Compound	Space group	System	Functional	Remark	Result
gaseous SnMe3Et	-	name: ethyltrimethyltin	binary-encounter-Bethe (BEB) theory on G0W0 levels//ωB97X-D3(BJ)	not checked against measurements	Maxwellian EII rate coefficient at kT_e = 2 eV 5.4e-16 m³/s; Maxwellian EII rate coefficient at kT_e = 3 eV 4.4e-15 m³/s; Maxwellian EII rate coefficient at kT_e = 5 eV 2.9e-14 m³/s; Maxwellian EII rate coefficient at kT_e = 10 eV 1.5e-13 m³/s
Mo	Im3̄m	randomly distributed substitutional Ti on Mo sites, c = 6.0/100 per lattice site, no phonons, direction-averaged	r2SCAN + Kubo-Greenwood on PBEsol geometries	-	ρ_res 5.3 μΩ·cm; ratio of residual resistivity ρ_0 to defect content 0.88 μΩ cm per % of sites
crystalline InP (F-43m) containing 6.25 Sn_P impurities per hundred P sites (1.2×10²¹ cm⁻³)	-	ordered doping with neutral centers, lattice parameters constrained to undoped r2SCAN+rVV10 values, excluding spin-orbit coupling	TASK on r2SCAN geometries	not checked against measurements; its carriers are neither clearly free nor bound; the valence band edge is ill-defined	calculated mean in-gap impurity-band position ⟨E_IB⟩ − E_VBM 0.13 eV; calculated lower edge of the in-gap impurity band relative to the VBM -0.18 eV; calculated in-gap impurity band maximum above the valence band edge 0.48 eV; in-gap impurity band filling 76 %; Sn character of the in-gap impurity band 26 %; contribution of the atoms neighboring Sn to the in-gap impurity band 21 %
baddeleyite (ZrO₂)	-	Ge-for-Zr substitution adjacent to the F interstitial (Ge_Zr–Fᵢ), charge 0, spin 1/2, about C1 symmetry, nucleus: O with 1 O at 2.07 Å and 3 Zr at 2.21 to 2.25 Å, part of the defect and with the most spin	hybrid DFT (HSE06)	a lower, rearranged state exists	¹⁷O principal hyperfine coupling constant (smallest in magnitude) 42.0 MHz; ¹⁷O principal hyperfine coupling constant (middle by magnitude) 42.6 MHz; largest-magnitude principal value of the ¹⁷O hyperfine tensor -253 MHz; core contribution to the ¹⁷O Fermi contact term 85.8 MHz
Ge–O bond cleavage in Ge(OH)₃-OSiH₃ (a cluster model of SiGe oxide) by HF in aqueous solution	-	plus 6 explicit H2O, etchant conc. 1 M, proceeding associatively	ωB97M-V/C-PCM//B3LYP-D4	this method missed its lab check; the change with temperature is unreliable	log₁₀(k_TST/s⁻¹) per bond (80 °C, [etchant] = 1 M) 5.0
aqueous-phase Si–O bond scission by H₃PO₄ + H₃O⁺ in the SiO₂ model cluster Si(OH)₂F-OSi(OH)₃	-	1 M pre-complexed etchant, +3 explicit H2O, associative route	LC-ωPBE-D3(BJ)/SMD//B3LYP-D4	this method missed its lab check	maximum Gibbs energy rise from the reactants or any minimum to a later transition state at 25 °C 60.1 kJ/mol; per-bond log10 TST rate (rate in s⁻¹) for 1 M preassociated etchant at T = 25 °C 2.3
cubic Sc₂O₃	Ia3̄	N-for-O substitution adjacent to a Sc vacancy (N_O–V_Sc), charge +4, C1 symmetry, local vibrational mode: the 2nd highest of 5 found about its light atoms	DFT (r2SCAN)	its lab check passed, but had no case like this	wave number within the harmonic approximation 1347 1/cm; harmonic frequency ω with nitrogen-15 substituted for the defect's nitrogen-14 atom 1316 1/cm; ω_harm (¹⁶O→¹⁸O, one O at 1.25 Å from defect N) 1335 1/cm
reaction AlH2(hfac)* → AlH(hfac)* + H* on Cu(111)	-	hfac: hexafluoroacetylacetonate	r2SCAN+rVV10//rev-vdW-DF2	this method puts whole depositions too far uphill; a bond is so stretched that an adsorbate may be little more than its pieces	surface reaction energy ΔE, each adsorbate in its own cell -0.29 eV
am-Ga₂O₃	-	O atom (bonded to 3 Ga at 1.84 to 2.00 Å), pristine structure from quench run 7	LAK on r2SCAN geometries	such values missed their lab check; a learned potential made the glass	C_Q(¹⁷O) 5.55 MHz
wurtzite GaN	P63mc	Cd on Ga's site next to interstitial Be, charge +1, C1 but nearly Cs symmetry, local vibrational mode: the 2nd highest of 7	RPBE at r2SCAN's lattice	-	wave number within the harmonic approximation 824 1/cm
HF₂⁻-induced splitting of ScF₂(H₂O)-NHSc(OH)₂(H₂O) (ScN model cluster) at its Sc–N bond under aqueous conditions	-	plus 3 explicit H2O, etchant conc. 1 M, route beginning with attachment of the incoming group to the metal	B3LYP-D4/C-PCM	this method missed its lab check; the metal has fewer neighbors than in many solids, so may react far more easily than its film; the metal may hold too few waters; ωB97M-V's barriers on metals are below measured ones; forms with a further bridge, which can be much lower, were left out	rise in G at 25 °C evaluated between the same two points as the ωB97M-V barrier 41.7 kJ/mol
a-In–Ga–Zn–O with cation ratio In:Ga:Zn = 1:1:2	-	Zn atom (bonded to 5 O at 1.93 to 2.16 Å), pristine structure from quench run 8	r2SCAN with semicore states	such values missed their lab check; a learned potential made the glass	C_Q (e²qQ/h) of ⁶⁷Zn 28.7 MHz